Calculated properties

Sr₃ScTi₂O₉ (strontium scandium titanium oxide) [No. 164], Zr_Sr (site 2 of 2), substituted fraction x = 1/6 by BEEF-vdW -> substitution energy -1.8 eV
Ta2PdS6 [C2/m], Ru substituting for Ta, 1 in 6 by r2SCAN+D3(BJ) -> substitution energy 3.5 eV
wurtzite-derived Mg₂PN₃, Co_Mg, substituted fraction x = 1/12 by PBEsol -> substitution energy 3.4 eV
MgMn₂Pd₅ intermetallic [No. 12], Zn_Pd (next to 2 Mg, 4 Mn and 6 Pd), substituted fraction x = 1/20 by BEEF-vdW (remark: doubtful: it includes the strain energy of another functional's geometry) -> substitution energy 0.2 eV
Pd₅InSe (palladium indium selenide) [No. 123], Sn_In, substituted fraction x = 1/4 by optB86b-vdW (remark: doubtful: it includes the strain energy of another functional's geometry) -> substitution energy 0.0 eV
ZnMoO4 [P2/c], Mn substituting for Mo, 1 in 4 by r2SCAN -> substitution energy 4.4 eV
BaPd₂Al intermetallic [No. 166], Ga_Al, substituted fraction x = 1/8 by vdW-DF3-opt2 (remark: doubtful: it includes the strain energy of another functional's geometry) -> substitution energy 0.2 eV
HfTi₂GeO₈ [No. 25], N_O (site 6 of 8), substituted fraction x = 1/32 by r2SCAN -> substitution energy 4.6 eV
bct indium metal, vanadium at a substitutional site, substituted fraction x = 1/32 by HSE06 (remark: doubtful: it includes the strain energy of another functional's geometry) -> substitution energy 0.5 eV
CdHg3Se4 [I-42m], Zn substituting for Cd, 1 in 4 by PET-MAD-S 1.6 (machine-learned potential) -> substitution energy -0.1 eV
NbMoS3Se [Cm], Bi substituting for Se (next to 3 Mo), 1 in 6 by PET-OMat-S (machine-learned potential) (remark: doubtful: it includes the strain energy of another functional's geometry) -> substitution energy 1.7 eV
Y₅HfP₆ (yttrium hafnium phosphide) [No. 12], As_P (site 1 of 2), substituted fraction x = 1/18 by r2SCAN -> substitution energy 0.2 eV
Pd3AuBi2Sb6 [R-3], Pb substituting for Bi, 1 in 8 by r2SCAN -> substitution energy 0.1 eV
chalcopyrite ZnSiAs2 [I-42d], Te substituting for As, 1 in 16 by SOGGA -> substitution energy 1.1 eV
In4Ga4As3Sb5 [Pmm2], Se substituting for As (site 3 of 3), 1 in 6 by SOGGA (remark: doubtful) -> substitution energy -0.1 eV
A15 Nb₃Ir, bismuth replacing iridium, 1 in every 8 substituted by optB88-vdW (remark: doubtful: it includes the strain energy of another functional's geometry) -> substitution energy 3.2 eV
In5N2As3 [Cm], S substituting for N, 1 in 6 by PET-OMat-S (machine-learned potential) -> substitution energy -1.8 eV
TiWPt₂Si₄ (titanium tungsten platinum silicide) [No. 123], Ta_Ti, substituted fraction x = 1/4 by AM05 (remark: doubtful: it includes the strain energy of another functional's geometry) -> substitution energy 0.8 eV
tantalum heminitride [No. 162], Ru_Ta, substituted fraction x = 1/18 by HSE06 -> substitution energy 2.1 eV
BaW₄O₁₂ (barium tungsten oxide) [No. 229], Sn_W, substituted fraction x = 1/8 by PBEsol (remark: doubtful) -> substitution energy 2.8 eV
Nb₃Sb₂Te₅ [No. 217], Sn_Sb, substituted fraction x = 1/8 by r2SCAN -> substitution energy 0.8 eV
TiCr₂ intermetallic [No. 227], Na_Cr, substituted fraction x = 1/16 by HSE06 -> substitution energy 5.1 eV
Ca5Bi3 [P63/mcm], Ge substituting for Bi, 1 in 12 by r2SCAN -> substitution energy 0.7 eV
Sr3HfGe2O9 [P-3m1], P substituting for O (next to 1 Ge and 1 Hf), 1 in 27 by PBEsol -> substitution energy 7.7 eV